{"formula": "Ca₃Ir₄Sn₄", "sg": "I4̄2m", "case": "Cd incorporated on the Sn sublattice, 1 in 12", "xc": "PBEsol", "DOS near E_F (about ±0.4 eV) [states/eV per atom]": 0.481}